First-principles data

## YCo2P2(100) surface (P4/nmm, No. 129), 5.8 Å thick film
PBEsol results
net moment: 0.00 μB/atom

## Ta3Nb2Fe (Cmmm)
HSE06 results
net moment: 0.17 μB/atom